SrTiV₂O₈ (strontium titanium vanadium oxide) (P-3m1, trigonal), biaxially strained by +2.4% in the (11-20) plane by DFT (PBEsol) → energy relative to the unstrained cell 5.777 meV/atom, mean in-plane stress, positive in tension 2.852 GPa
Y₃ScO₆ (yttrium scandium oxide) (R3, rhombohedral), uniaxial strain ε = +0.8% along [0001] by revM11 → calculated smallest direct gap 11.71 eV
ordered Ge₁.₅Sn₁.₅C₂ (R3m, rhombohedral) by DFT (r2SCAN) → volume 16.6 Å³ per atom
In₃Al₂BP₆ (P3m1, trigonal), at a pressure of 6 GPa by hybrid DFT (HSE06) → calculated band gap 0.64 eV
Na₂GeMoN₄ (I-4, tetragonal) by DFT (r2SCAN) → hole mass (harmonic mean over directions) 1.963 m_e, shear modulus (Hill average) 42.59 GPa, Young's modulus (Hill average) 108.7 GPa, elastic constant C11 147.1 GPa, elastic constant C12 37.28 GPa
V₂IrNi₂Si₄ (vanadium iridium nickel silicide) (P3m1, trigonal), uniaxial strain ε = +1% along [0001] by SevenNet-l3i5 (machine-learned potential) → volume 14.3 Å³ per atom
NpSO5, sheet by HISS → electron affinity 4.79 eV
Ag₂HfSe₃ (silver hafnium selenide) (C2/m, monoclinic) by PET-OMat-S (machine-learned potential) → bulk modulus 31 GPa
YbAu2 (P6/mmm) by OFR2 → formation energy -0.88 eV per atom
intermetallic Ag₄Ni₅ (I4/mmm, tetragonal) by EAM (force field) → lowest optical phonon at the zone centre (negative if imaginary) 53.72 cm⁻¹
La₄NiO₈ (lanthanum nickel oxide) (Cmmm, orthorhombic) by DFT (PBEsol) → volume 13.4 Å³ per atom
TiVAs (titanium vanadium arsenide) (P-62m, hexagonal), with the lattice vectors of TiCrAs by DFT (r2SCAN) → mean distance to the nearest neighbour 2.479 Å, mean distance from the V site to its 12 nearest neighbours 2.723 Å
Sc3InO6 (R3) by MS-B86bl (remark: doubtful) → hole mass (harmonic mean over directions) 2.300 m_e
SnHg3S4 (P-43m), -1% biaxial strain in the (001) plane by DFT (r2SCAN) → calculated band gap 0.48 eV
intermetallic AuCu₂Li (I-4m2, tetragonal) by r²SCAN+SOC → formation energy -0.20 eV per atom
intermetallic Ta₃Os (Pm-3n, cubic) by DFT (PBEsol) → density of states within about 0.2 eV of the Fermi level 0.579 states/eV per atom